DFT results

Zr(NMe2)4 adsorbed on amorphous Al2O3 with 7.2 OH per nm², molecularly adsorbed at 0.45 per nm²
functional: RPBE-D3//r2SCAN+rVV10
remark: not checked against measurements; one small patch, and a learned potential made the glass; the surface is metastable, as it has a lower form; at best metastable, as a reacted form is lower in r2SCAN+rVV10
adsorption energy (negative if bound): -1.99 eV

AlCl* on Mo(110)
functional: r2SCAN+rVV10//rev-vdW-DF2
remark: the same calculation in rev-vdW-DF2 missed its lab check; some starts fell apart, so it may be short-lived
adsorption energy E_ads (negative = bound): -3.19 eV
energy of formation from Al(s), HCl(g) and H₂(g): -2.43 eV

InMe2(OiPr) adsorbed on α-cristobalite SiO2(101) with 4.9 single silanols per nm², molecularly adsorbed at 0.61 per nm²
functional: HSE06-D3//r2SCAN+rVV10
remark: the same calculation in r2SCAN+rVV10 missed its lab check; counts from the monomer, though the vapour can be largely dimers; at best metastable, as a reacted form is lower in r2SCAN+rVV10
adsorption energy (negative if bound): -1.68 eV

SiH₃ adsorbed on silicon (100)-(2×1) with one OH and one H on every dimer, the OH groups lined up on the same side of the row, molecularly adsorbed at 0.85 per nm²
functional: RPBE-D3//r2SCAN+rVV10
remark: not checked against measurements; at best metastable, as a reacted form is lower in r2SCAN+rVV10; a bond of the surface opens
adsorption energy (negative if bound): -0.83 eV

CF3COOH adsorbed on amorphous HfO2 with 6.7 OH per nm², coverage 0.84 per nm², intact
functional: ωB97M-V//r2SCAN+rVV10
remark: not checked against measurements; one small patch, and a learned potential made the glass; at best metastable, as a reacted form is lower in r2SCAN+rVV10; a bond of the surface opens
adsorption energy (negative if bound): -1.21 eV

HNEtMe adsorbed on Ir(111), with a quarter layer of O in fcc hollows (2×2), molecularly adsorbed at 0.98 per nm²
functional: r2SCAN+rVV10
remark: not checked against measurements
adsorption energy (negative if bound): -1.83 eV

AlH3(NMe3) adsorbed on Ru(0001), with a full layer of H in fcc hollows, molecularly adsorbed at 0.99 per nm²
functional: r2SCAN+rVV10
remark: not checked against measurements
adsorption energy (negative if bound): -1.44 eV

CpH adsorbed on Co/Si-terminated CoSi2(110)
functional: rev-vdW-DF2
remark: this method missed its lab check
adsorption energy E_ads (negative = bound): -1.58 eV
reaction energy of formation from gaseous CH₄ and gaseous H₂: 4.42 eV

atomic O adsorbed on hydroxylated monoclinic ZrO2(-111), with 2.3 terminal OH, 2.3 bridging OH and 2.3 H2O per nm², at an adsorbate coverage of 0.75 per square nanometre
functional: rev-vdW-DF2//r2SCAN+rVV10
remark: not checked against measurements
adsorption energy (negative if bound): -2.87 eV
adsorption energy with respect to 1/2 O₂(g): 0.21 eV

BCl3 adsorbed on TiN(111), with a full layer of O in the places of the next N, coverage 1.08 per nm², intact
functional: vdW-DF2
remark: not checked against measurements; an idealized termination
adsorption energy (negative if bound): -0.38 eV

N(CH₃)₃ on Al-terminated Al₃Ta(110)
functional: rev-vdW-DF2
remark: this method missed its lab check
adsorption energy E_ads (negative = bound): -1.08 eV
formation energy taking CH₄(g), NH₃(g) and H₂(g) as reference states: 1.54 eV

TaCl₅ on beta-Si₃N₄ (0001) having 6.0 NH₂/nm² plus 6.0 NH/nm², molecularly adsorbed at 0.67 per nm²
functional: r2SCAN+rVV10
remark: not checked against measurements; a bond of the surface opens
adsorption energy (negative if bound): -1.68 eV